Calculated properties

O-vacancy complex with 2 N in place of 2 neighboring O, near the interface between amorphous HfO2 and the amorphous In2O3 beneath it, a-In2O3 side of interface 1, d = 0.6 Å | HSE06 (remark: one site in one model) | spin-only total magnetic moment of the supercell, charge state +6 0.00 Bohr magnetons
transition state of the gas-phase protolysis Ir(hfac)(CO)2 + N2H4 → Ir(NH2NH)(CO)2 + Hhfac, singlet path, step 2 of 2; Hhfac: hexafluoroacetylacetone (enol), hfac: hexafluoroacetylacetonate | ωB97X-D3(BJ) | Ir-O internuclear distance for the bond broken in going from reactants to products 3.52 Å | Mayer bond order of the reaction's scissile Ir–O bond 0.00 | H-N internuclear distance for the bond broken in going from reactants to products 1.34 Å | Mayer bond order of the reaction's scissile H–N bond 0.40 | r_Ir–N (bond formed during the reaction) 2.05 Å | Ir-N Mayer bond order (bond formed by the reaction) 1.16